Calculations on W in solid solution in dinickel silicide (Ni2Si) (Pnma, #62) (rich limits set by the pure elements or spontaneous vacancies, ignoring other compounds) with optB86b-vdW on r2SCAN geometries (remark: the same calculation in r2SCAN missed its lab check) yield an equilibrium activation energy Q for diffusion via Ni vacancies in the Ni-rich limit, measured from its lowest-energy site of 3.07 eV and an activation energy for Ni-vacancy-mediated diffusion at equilibrium under Si-rich conditions, referenced to the most stable site of 1.98 eV.
With PBEsol on r2SCAN geometries, we obtain for Cr in solid solution in trinickel silicide (Ni3Si) (Pm-3m, #221) (rich limits set by the pure elements or spontaneous vacancies, ignoring other compounds) (remark: the same calculation in r2SCAN missed its lab check; this route is in doubt) an equilibrium activation energy Q for diffusion via Ni vacancies in the Ni-rich limit, measured from its lowest-energy site of 3.46 eV and an activation energy for Ni-vacancy-mediated diffusion at equilibrium under Si-rich conditions, referenced to the most stable site of 2.03 eV.
With RPBE on r2SCAN geometries, we obtain for Mg in solid solution in Al3Ni2 (P-3m1, #164) (rich limits set by the pure elements or spontaneous vacancies, ignoring other compounds) (remark: the same calculation in r2SCAN missed its lab check; this route is in doubt) an equilibrium activation energy Q for diffusion via Ni vacancies in the Ni-rich limit, measured from its lowest-energy site of 6.08 eV, an activation energy for Al-vacancy-mediated diffusion at equilibrium under Ni-rich conditions, referenced to the most stable site of 2.43 eV, an activation energy for Ni-vacancy-mediated diffusion at equilibrium under Al-rich conditions, referenced to the most stable site of 2.12 eV and an equilibrium activation energy Q for diffusion via Al vacancies in the Al-rich limit, measured from its lowest-energy site of 3.42 eV.